DFT results

LDA+SOC gives a thin film exposing the (11-20) face of BaGeAs (thickness ≈ 9 Å, Al substituted for the outermost As) a density of states within about 0.2 eV of the Fermi level of 0.495 states/eV per atom.